First-principles data

near-interface H interstitial in Si₂N₂O/Si(001), depth of 4.5 Å in amorphous Si₂N₂O from interface 2, 1 N neighbor(s) in charge state +1, 2 Si neighbor(s) in charge state -1 by HISS (remark: one site in one model; shallow levels aren't counted; its depth differs with its charge) -> stable charge state throughout the Si band gap 1 e
the reaction HCOOH* → COOH* + H* on Rh(111) by optB88-vdW//rev-vdW-DF2 (remark: the same calculation in rev-vdW-DF2 missed its lab check; the saddle is mainly another motion than the bond's breaking) -> activation energy (E_a) relative to the adsorbed reactant state 0.49 eV, transition-state energy relative to the gas-phase reactant -0.28 eV